Computed values

## Ca2MgZn3Al4 in P-4m2
DFT-r2SCAN results
worst-axis ρ0λ: 28.8 ×10⁻¹⁶ Ω m²

## Sc2TiPt9 in P4/mmm
DFT-r2SCAN results
volume: 15.5 Å³/atom